## α-cristobalite SiO2(101) with 4.9 single silanols per nm², band of the antisymmetric Mo-Cl stretch of Cl bonded to Mo (the higher in wavenumber of 2 such; one mode per cell) at the reacting site before the step O-MoCl4* + AlEt3 → O-MoEtCl3* + AlEt2Cl (earlier: MoCl5 binds at O-H and loses Cl as HCl), 1.6 nm² cell
r2SCAN+rVV10 results
mean length of the bonds involved in the stretch: 2.246 Å
bond-parallel Cartesian force constant k_∥ between the two bonded atoms: 14.7 eV/Å²

## a 4-atom Re cluster on bare GaN(10-10), lowest form found, unreacted with the surface
rev-vdW-DF2 results
remark: the same calculation in r2SCAN+rVV10 missed its lab check
per-atom energy with the bulk metal as zero: 2.79 eV
cohesive energy per atom of the adsorbed cluster, including its bonding to the surface, vs. free atoms (positive = bound): 5.30 eV

## β-Ga2O3 in C2/m, defect pair of a zirconium-on-gallium substitution and an oxygen vacancy, 6 O around the Ga site (mean 2.00 Å) and 3 Ga around the O site (mean 1.87 Å), M = 0 μ_B for charge +1, 1 μ_B for charge 0
DD-r2SCAN results
remark: the pair isn't bound at some charges; such values missed their lab check
Franck–Condon shift d_FC in charge state +1, from the geometry of charge state 0: 1.29 eV
dimensionless Huang–Rhys coupling constant S for the defect relaxing in charge state +1 from its charge 0 geometry: 51
effective phonon energy at charge +1, +1/0 configuration coordinate: 21 meV
effective phonon energy at charge 0, +1/0 configuration coordinate: 26 meV

## amorphous Ga-Zn oxide (Ga:Zn = 1:5), Zn atom (neighbours O at 1.95, 1.97 and 1.98 Å; H at 1.68 Å; nearest metal Zn at 2.96 Å; 1.68 Å from the defect) at an O vacancy holding one H (charge 0; as H on metal; the missing O was bonded to 4 Zn; nearest metals Zn at 2.0 Å, Zn at 2.0 Å, Zn at 2.1 Å, Zn at 2.3 Å and Zn at 3.5 Å)
HSE06 on r2SCAN geometries results
remark: not checked against measurements; a learned potential made the glass; it may ionize in a larger cell; the isotropic part lacks core polarization; this form is never the stable one in HSE06
⁶⁷Zn isotropic hyperfine parameter A_iso: 28.1 MHz
smallest-magnitude ⁶⁷Zn A-tensor principal component: 26.3 MHz
intermediate-magnitude ⁶⁷Zn A-tensor principal component: 26.5 MHz
⁶⁷Zn hyperfine principal value (largest in magnitude): 31.4 MHz

## a free-standing (001) film of 6 cation layers cut from monoclinic (P21/c) HfO2, 2×1 cell, bare, doped with 1 Ba for Hf and 1 O vacancy per 53 Å² cell, dopants in the second cation layer
one-shot HSE06 on r2SCAN+rVV10 orbitals and geometries results
remark: not checked against measurements; the k-mesh can miss a band edge
ionization energy of the surface near the dopants: 8.25 eV
ionization potential on the side away from the dopants: 8.19 eV
electron affinity (EA) at the face closest to the dopants: 2.84 eV
EA (far face): 2.79 eV
calculated band gap (counting any surface states): 5.41 eV

## a-InGaZnO (In:Ga:Zn = 1:1:2), O atom (neighbours Zn at 1.97 Å (which has 4 O), Zn at 2.07 Å (5 O), In at 2.13 Å (6 O), In at 2.29 Å (6 O)), defect-free, melt-quenched sample 8, broadened by 1 eV, energy scale aligned to the experimental peak of ZnO
r2SCAN with a full core hole results
remark: not checked against measurements; a learned potential made the glass
O K-edge absorption intensity at the top of peak 1 of 3 (as a cross section): 1.11 Mb
O K-edge XAS peak cross-section (peak 2 of 3): 0.79 Mb
O K-edge NEXAFS cross section at the 3rd of 3 maxima: 0.40 Mb

## reaction AlH2(iPr-amd)* → AlH(iPr-amd)* + H* on Al/Cu-terminated η2-CuAl(001) (axes b < c < a), iPr-amd: N,N'-diisopropylacetamidinate
harmonic transition-state theory on RPBE//rev-vdW-DF2 results
log₁₀ of the forward rate constant k_f (s⁻¹) at 200 °C: 4.4
log₁₀ of the forward rate constant k_f (s⁻¹) at 300 °C: 6.0
log₁₀ of the forward rate constant k_f (s⁻¹) at 400 °C: 7.2
log10 of the reverse reaction rate per site in s⁻¹ at unit coverages and 300 °C: 9.7
base-10 logarithm of the reactive sticking coefficient at 300 °C: -10.0

## orthorhombic HfO2 in Pca2_1, defect pair of a silicon-on-hafnium substitution and a silicon-on-hafnium substitution, charge +1, spin 1/2, about C1 symmetry, nucleus: O with 1 Si at 1.81 Å and 2 Hf at 2.32 to 2.65 Å, with the most spin
DD-PBE0 on HSE06 geometries results
remark: a lower, rearranged state exists; the electron may be partly the host's own
¹⁷O isotropic hyperfine coupling constant: -46.4 MHz
anisotropic ¹⁷O hyperfine coupling constant b (A∥ = a + 2b): -112 MHz
eQV_zz/h at the ¹⁷O nucleus: -10.2 MHz
integrated spin magnetization in the atom's Voronoi volume: 0.705 electrons

## Cl-precovered Mo(321) (7.2 Cl per nm²) with adsorbed CHOH, cell cross-section 1.11 nm^2
optB88-vdW//rev-vdW-DF2 results
remark: the same calculation in rev-vdW-DF2 missed its lab check on clean surfaces
formation energy relative to CH4(g), H2O(g) and H2(g): 1.29 eV
weakening of adsorption relative to the clean surface (positive if weaker): 0.36 eV

## Si vacancy near the 4H-SiC/nitrided SiO2 interface, polar faces, 1.3 Å into the 4H-SiC from interface 2, the C face, (000-1), of 4H-SiC against nitrided SiO2, at a site bonded to 2 C + 2 N
HSE06 results
remark: one site in one model; includes a wider rearrangement of the stack; this method missed its lab check
ε(-1/-2) − E_VBM, a-SiO2: 5.29 eV
(-1/-2) charge transition level below the CBM of amorphous SiO2: 2.18 eV

## Si2H6 adsorbed on Co/Si-terminated CoSi(100) precovered with 2.6 acac per nm², 1.56 nm² cell, acac: acetylacetonate
rev-vdW-DF2 results
remark: the surface itself rearranges; the layer rearranges into a higher form than its reference, and a lower one may exist; it may split as it lands
q_Bader(ads): -0.07 e
adsorption-induced work function change: 0.08 eV
highest harmonic vibrational frequency of the adsorbate: 2085 1/cm

## the reaction Al(CH3)2Cl* → Al(CH3)2* + Cl* on Al-terminated Al3Ta(110) precovered with 17.9 Ta per nm², 1.4 nm² cell
harmonic transition-state theory on rev-vdW-DF2 results
remark: this method missed its lab check on clean surfaces' barriers; a bond is so stretched that an adsorbate may be little more than its pieces; an adsorbed state may be short-lived; it may split as it lands; no saddle was found on the path; may be too fast, as any rise to the separated fragments isn't counted
log₁₀ of the forward rate constant k_f (s⁻¹) at 200 °C: 10.8
log₁₀ of the forward rate constant k_f (s⁻¹) at 300 °C: 11.3
log₁₀ of the forward rate constant k_f (s⁻¹) at 400 °C: 11.7